crystal	space group	system	theory	remark	result
wurtzite aluminum nitride	P63mc, #186	O_N-C_N complex, charge +1, spin 1/2, about C1 symmetry, nucleus: Al with 3 N at 1.87 to 1.91 Å and 1 C at 1.95 Å, 1.95 Å from the atom with the most spin	HSE06	the isotropic part lacks core polarization	principal ²⁷Al hyperfine value (smallest in size) -6.95 MHz; principal ²⁷Al hyperfine value (middle in size) -8.30 MHz; principal ²⁷Al hyperfine value (largest in size) 14.4 MHz
Ni2Al3	P-3m1, #164	vacancy-assisted germanium migration, Al-site substitutional–vacancy pair, vacancy also on the Al site	PBEsol on r²SCAN geometries	not checked against measurements; a lower resting form in this method isn't counted; an upper bound; activation energies built on it missed their lab check	migration barrier (within the (001) plane) 0.74 eV; upper bound on the migration barrier (in all three dimensions) 1.10 eV; top of the highest hop in which the guest moves (above the lowest guest-vacancy pair) 0.66 eV
amorphous mixed oxide of indium, gallium and zinc in the atomic proportions 1:2:1	-	O atom (bonded to 4 In; 2.77 Å from the defect) at an O vacancy holding two H (charge 0; as two H on metals; the missing O was bonded to 2 In, 1 Ga and 1 Zn; nearest metals Zn at 2.1 Å, In at 2.2 Å, Ga at 2.3 Å, In at 2.4 Å and In at 3.3 Å)	r2SCAN	such values missed their lab check; a learned potential made the glass	quadrupole coupling C_Q of ¹⁷O -2.00 MHz; field-gradient asymmetry η 0.58
amorphous mixed oxide of indium, gallium and zinc in the atomic proportions 1:4:1	-	O atom (bonded to 1 In and 3 Ga; 3.71 Å from the defect) at interstitial H (charge +1; as a hydroxyl; nearest metals Ga at 2.3 Å, Zn at 2.3 Å, Ga at 2.4 Å, Ga at 2.5 Å and In at 2.8 Å)	LAK on r²SCAN geometries	such values missed their lab check; a learned potential made the glass	quadrupole coupling C_Q of ¹⁷O 1.43 MHz
layered La-doped Pca2₁ HfO2, La on 6.25% of cation sites filling adjacent cation planes ⊥ b in turn, with compensating vacancies on 1.56% of O sites	-	mechanically free, Hf30La2O63 cell, monodomain, long axis as 1, polarization as 3, sign of P taken from the fluorite reference	r²SCAN+rVV10	not checked against measurements	piezoelectric constant e33 -1.70 C/m²; piezoelectric constant e31 -1.88 C/m²; piezoelectric constant e32 -1.51 C/m²; piezoelectric constant e15 -0.37 C/m²; piezoelectric constant e24 0.57 C/m²
amorphous HfO2 film on amorphous In2O3	-	O vacancy with 2 N in place of 2 O beside it (charge +3; spin moment 1 μB; 1.0 Å into the amorphous In2O3 from the interface; nearest its centre are O at 1.7 Å, In at 1.8 Å and Hf at 2.2 Å) in a stack	PBEsol on HSE06 geometries	atoms' shifts narrowly missed their lab check; one small model of the interface; includes a wider rearrangement of the stack; an unsure alignment; atoms move off their sites; the defect has rebonded away from its first site	initial-state O 1s binding-energy shift caused by the defect (one atom 1.7 Å from the defect's centre) 0.27 eV; initial-state In 3d binding-energy shift caused by the defect (one atom 1.8 Å from the defect's centre) 0.61 eV; initial-state Hf 4f binding-energy shift caused by the defect (one atom 2.2 Å from the defect's centre) -0.04 eV; initial-state O 1s binding-energy shift caused by the defect (one atom 2.3 Å from the defect's centre, the lower in value of 2 sorts there) 0.32 eV; initial-state O 1s binding-energy shift caused by the defect (one atom 2.3 Å from the defect's centre, the higher in value of 2 sorts there) 0.84 eV; initial-state In 3d binding-energy shift caused by the defect (one atom 2.6 Å from the defect's centre) 0.52 eV
2×1-reconstructed Ge(100) slab with both atoms of every dimer singly H-terminated	-	Si atom (in C4H13N2Si; bonded to H and 2 N, and to Ge of the surface) of the adsorbed product of the step Ge-H* + SiH(NMe2)3 → Ge-SiH(NMe2)2* + HNMe2, areal coverage of 0.78 per square nanometer	r²SCAN ΔSCF on r²SCAN+rVV10 geometries	not checked against measurements; the product may have lower forms	core-level Si 2p3/2 binding-energy shift (relative to Si bonded to H and 3 N in gaseous SiH(NMe2)3) -1.17 eV; initial-state part of the Si 2p3/2 shift (relative to Si bonded to H and 3 N in gaseous SiH(NMe2)3) 0.88 eV; final-state (screening) part of the Si 2p3/2 shift (relative to Si bonded to H and 3 N in gaseous SiH(NMe2)3) -2.05 eV
HfSiO4	I41/amd	Mn on Hf's site, net spin 5 μB at charge +2 and 4 μB at charge +1	HISS	the spin is unsure; one vibration describes it poorly; from an extrapolated curve; such values missed their lab check	Huang Rhys factor (charge +2, from the geometry of charge +1) 55
solid W(C5H8N2)(CO)5 (C5H8N2 has SMILES Cn1[c-][n+](C)cc1)	-	molecular crystal, space group Cc, 4 formula units per primitive cell, hypothetical packing copied from the Cr analogue	PBE0-D4//rev-vdW-DF2	the same calculation in rev-vdW-DF2 missed its lab check on differences between like compounds	static sublimation energy (no vibrations) 110.5 kJ/mol; sublimation enthalpy at 298 K 105.2 kJ/mol; D4 dispersion part of the static sublimation energy 108.1 kJ/mol
thermal ALD cycle MoF5 → purge → Si2H6 → purge for Mo5Si3 on the Si-terminated (110) surface of Mo5Si3	-	doses: 10 Pa for 2 s then 100 Pa for 10 s, with 5 s purges	a mean-field microkinetic model on r²SCAN+rVV10//rev-vdW-DF2 (worse than guessing on published processes)	this model missed its lab check; growth from the precursor alone may be false; some by-products' volatility is assumed; saturation is unsure, as dense layers rebuild the surface; self-limited growth, off the film's composition; the amount may depend on the film's assumed reach; growth that counts as self-limited may still rise with the dose	net Mo growth per cycle (300 °C) 1.4 atoms/nm²; net Si growth per cycle (300 °C) 2.8 atoms/nm²; net Mo growth per cycle (400 °C) 1.7 atoms/nm²; net Si growth per cycle (400 °C) 3.4 atoms/nm²
clean Ge(001)-2×1, strained by −3.0% in its plane	-	neutral N atom on Ge's site, 1.20 nm² cell	r²SCAN+rVV10	-	mean length of the N atom's bonds to the host (in the top atomic layer) 1.91 Å; mean length of the N atom's bonds to the host (in the third atomic layer (between the dimer rows)) 2.08 Å; mean length of the N atom's bonds to the host (in the fourth atomic layer (between the dimer rows)) 2.11 Å; mean length of the N atom's bonds to the host (in the fourth atomic layer (under a dimer row)) 2.06 Å; mean length of the N atom's bonds to the host (in the sixth atomic layer) 2.09 Å; mean length of the N atom's bonds to the host (in the ninth atomic layer) 2.09 Å
amorphous In-Zn oxide (In:Zn = 1:2)	-	Zn atom (with a share of the trapped electrons; neighbours O at 2.03, 2.09 and 2.11 Å; nearest metal Zn at 2.42 Å; 4.84 Å from the defect) at an O vacancy holding one H (charge -1; as H on metal; the missing O was bonded to 3 In and 2 Zn; nearest metals In at 1.8 Å, Zn at 2.1 Å, In at 2.3 Å, In at 2.8 Å and Zn at 2.9 Å)	HSE06 ΔSCF on r²SCAN geometries	not checked against measurements; a learned potential made the glass; it may ionize in a larger cell; metals trap two of the electrons, and in HSE06 such forms are almost never as stable as charge +1; without the cell's charged background, about 0.2 eV higher per unit of positive charge	core-level Zn 2p binding-energy shift (relative to its element's mean in the defect-free film) -0.02 eV
Gd-substituted wurtzite GaN (33.3% cation-site substitution)	-	(0001)-oriented film at 0% epitaxial strain, biaxial, one Ga32Gd16N48 special quasirandom structure, uniform switching through the hexagonal layered (h-BN-type) phase	r2SCAN	not checked against measurements	switching barrier 343.9 meV per formula unit; energy of the reversed state relative to the start, with the dopants left in place 1.2 meV per formula unit
Si(100)-(2×1) slab fully F-capped at the dimers, one F per dimer atom	-	etch step F(g) → F (on the site's own Si), with the surface's Ge-Si (the named bond) parted (the first reaction of F• near the Si-Ge back bond of (*Ge)2(*SiF)SiF; Ge in place of two of the site's Si neighbours), lateral cell area of 1.18 nm²	r²SCAN+rVV10	not checked against measurements; its electronic state is in doubt	reaction energy (from the separated reactants to the product) -3.91 eV
beta-gallium(III) oxide	C2/m, #12	Mo_Ga defect, charge +1, spin 1, on the Ga site with 6 O at a mean 2.00 Å, about C1 symmetry, nucleus: O with 2 Ga at 1.84 to 1.96 Å and 1 Mo at 2.03 Å, 2.03 Å from the atom with the most spin	HSE06	-	principal ¹⁷O hyperfine value (smallest in size) -1.28 MHz; principal ¹⁷O hyperfine value (middle in size) 4.96 MHz; principal ¹⁷O hyperfine value (largest in size) -9.50 MHz; core-polarization part of the isotropic ¹⁷O hyperfine coupling 3.80 MHz
transition state of the gas-phase protolysis Cu(P(CH3)3)Cp + HCOOH → Cu(P(CH3)3)(HCOO) + CpH	-	singlet PES	ωB97X-D3(BJ)	-	Cu-C distance (breaking bond) 2.22 Å; Cu-C Mayer bond order (breaking bond) 0.70; H-O distance (breaking bond) 1.27 Å; H-O Mayer bond order (breaking bond) 0.41; Cu-O distance (forming bond) 2.05 Å; Cu-O Mayer bond order (forming bond) 0.34